{"compound": "4H-SiC", "space_group": "P6_3mc, no. 186", "system": "vacancy–titanium defect pair (V(C)–Ti(Si)), 4H polytype, charge +1, spin 1/2, on the hexagonal site of C and the quasi-cubic site of Si, about Cs symmetry, nucleus: C with 4 Si at 1.87 to 1.93 Å, 2.87 Å from the atom with the most spin", "method": "r²SCAN on HSE06 geometries", "remark": "in a test radical the isotropic part was over 25% off the all-electron value", "isotropic ¹³C hyperfine coupling a [MHz]": 42.9, "axial ¹³C hyperfine coupling b (A∥ = a + 2b) [MHz]": 6.51}
{"compound": "C", "space_group": "Fd-3m, no. 227", "system": "hydrogen–vacancy defect pair (H(i)–V(C)), charge -1, spin 1, about C3v symmetry, nucleus: C with 3 C at 1.49 to 1.50 Å, with the most spin, mean of 3 alike", "method": "HSE06 hybrid DFT", "isotropic ¹³C hyperfine coupling a [MHz]": 116, "axial ¹³C hyperfine coupling b (A∥ = a + 2b) [MHz]": 27.6, "net spin on the atom (in its Voronoi cell) [electrons]": 0.491, "net s spin on the atom (in its PAW sphere) [electrons]": 0.041, "net p spin on the atom (in its PAW sphere) [electrons]": 0.304}
{"compound": "quartz (SiO2)", "space_group": "P3_221, no. 154", "system": "carbon–aluminum defect pair (C(Si)–Al(Si)), charge +1, spin 1, about C1 symmetry, nucleus: C with 3 O at 1.25 to 1.29 Å, part of the defect, 2.52 Å from the atom with the most spin", "method": "HSE06 hybrid DFT", "isotropic ¹³C hyperfine coupling a [MHz]": -0.17, "axial ¹³C hyperfine coupling b (A∥ = a + 2b) [MHz]": 0.45, "net spin on the atom (in its Voronoi cell) [electrons]": -0.002}